Calculated properties

At the r2SCAN level, CuNb5Sn3 (P6_3/mcm) shows a Nb-4d N(E_F) per eV per Nb atom of 0.77, a Cu-3d N(E_F) per eV per Cu atom of 0.18, a Sn-5s N(E_F) per eV per Sn atom of 0.010 and a Sn-5p N(E_F) per eV per Sn atom of 0.077. At the r2SCAN level, Ba2Ga5Ru2 (P4/mmm) shows a Ba-5d N(E_F) per eV per Ba atom of 0.27, a Ru-4d N(E_F) per eV per Ru atom of 0.28, a Ga-4s N(E_F) per eV per Ga atom of 0.015 and a Ga-4p N(E_F) per eV per Ga atom of 0.19. According to r2SCAN, CdEr2Ge2 (P4/mbm) has an Er-5d N(E_F) per eV per Er atom of 0.47, a Cd-4d N(E_F) per eV per Cd atom of 0.013, a Ge-4s N(E_F) per eV per Ge atom of 0.004 and a Ge-4p N(E_F) per eV per Ge atom of 0.14. According to r2SCAN, AuSn (Cmcm) has an Au-5d N(E_F) per eV per Au atom of 0.11, a Sn-5s N(E_F) per eV per Sn atom of 0.12 and a Sn-5p N(E_F) per eV per Sn atom of 0.50. According to r2SCAN, Al5Ir4Mn (P4/mmm) has a Mn-3d N(E_F) per eV per Mn atom of 0.50, an Ir-5d N(E_F) per eV per Ir atom of 0.15 and an Al-3p N(E_F) per eV per Al atom of 0.082. At the r2SCAN level, Pd5Se (Cmmm) shows a Pd-4d N(E_F) per eV per Pd atom of 0.71 and a Se-4p N(E_F) per eV per Se atom of 0.51. According to r2SCAN, Ga3Pr5 (P4/ncc) has a Pr-5d N(E_F) per eV per Pr atom of 0.88, a Ga-4s N(E_F) per eV per Ga atom of 0.021 and a Ga-4p N(E_F) per eV per Ga atom of 0.39. According to r2SCAN, Ca2Pt3Sn (R-3m) has a Ca-3d N(E_F) per eV per Ca atom of 0.33, a Pt-5d N(E_F) per eV per Pt atom of 0.27, a Sn-5s N(E_F) per eV per Sn atom of 0.076 and a Sn-5p N(E_F) per eV per Sn atom of 0.41.